Task: estimate the r2SCAN meta-GGA result for sodium lithium gold sulfide (Na2Li3AuS3) [C2/m, #12].
Answer: average volume per atom 18.9 Å³/atom